First-principles data

paraelectric LiNbO₃ by DFT (PBEsol) -> energy relative to the R-3 structure 0.73 meV/atom
C (P4₃2₁2, no. 96) by rSCAN (remark: doubtful: it includes the strain energy of another functional's geometry) -> energy relative to the R-3 structure 74.28 meV/atom